DFT results

r2SCAN+D3(BJ) predicts that NbPt3S3Se5 (P3m1, no. 156) has a mean atomic volume of 20.7 Å³ per atom. LDA gives Cl6PbSi (Fm-3m, no. 225) a calculated lowest direct bandgap of 1.592 eV. HSE12s predicts that GePt3Sc (P4mm, no. 99) has a density of states within about 0.2 eV of the Fermi energy of 0.321 states/eV per atom. PBEsol gives TiMoIrO9 (P4mm) a mean atomic volume of 13.6 Å³ per atom.